First-principles data

crystal	space group	case	functional	calculated smallest direct gap [eV]
Ti2Pt2GeSi	P-4m2	-2.4% biaxial strain in the (001) plane	Hartree-Fock	6.353
InNbF6	Fm-3m	-	RS-DDH	6.504
monoclinic AuGeTaO5	#15	with the lattice vectors of AgGeTaO5	DSH+SOC	3.405
tetragonal ordered HfSi0.5Ge0.5O4	#119	-	HSE06 hybrid DFT	6.892
Rb2TeI6	Fm-3m	-	r²SCAN50	4.072
orthorhombic Y2AlN3	#71	+2.4% biaxial strain parallel to (010), zero out-of-plane strain	HSE06 hybrid DFT	2.363
cubic LiTaRuSi	#216	-	WC	1.631
rhombohedral ordered Mg0.5Zn0.5Se	#160	-3.6% biaxial strain parallel to (0001), zero out-of-plane strain	evGW0@r²SCAN	3.607
HP3-SiS2	-	+0.8% (001) biaxial strain	evGW0@r²SCAN	4.974
tetragonal BaTiN2	#129	-	HSE06 hybrid DFT	1.974
orthorhombic ordered AgIn0.5Ga0.5O2	#51	-	HSE06 hybrid DFT	1.802
tetragonal Ca4PbTe5	#139	under 0.5 GPa pressure	DFT (PBEsol)	1.224